{"compound": "Hf0.59Ti0.29Y0.12O1.94 glass", "method": "r²SCAN+rVV10", "remark": "a learned potential made the glass; this method failed its lab check; its conductivities tend to be low", "thermal conductivity at 300 K from Allen-Feldman theory [W m⁻¹ K⁻¹]": 0.871, "300 K thermal diffusivity [mm²/s]": 0.338}
{"compound": "amorphous As44Te37S19", "method": "r²SCAN+rVV10", "remark": "a learned potential made the glass", "mass density (ρ) [g/cm³]": 4.765, "modulus of elasticity in tension [GPa]": 19.947, "mean coordination number": 2.470, "average distance between bonded atoms [Å]": 2.529, "formation energy E_f [eV atom⁻¹]": 0.058}